[r²SCAN] Mn at the Σ17 (530)[001] symmetric tilt grain boundary in bcc Mo, most stable site, one solute atom per 0.87 nm²: d_min(Mn-Mo) at the Mn solute = 2.44 Å, net atomic charge of the Mn solute (Bader) = 0.03 e, Hirshfeld-partitioned magnetic moment of solute Mn = 2.95 μ_B, volume of the Voronoi polyhedron around the Mn solute = 15.6 Å³